Simulation summary

Formula  Symmetry  Case  Method  Theoretical direct band gap [eV]
Cs4Pb4Sn5  I4  spin-unpolarized  GGA-PBE  1.22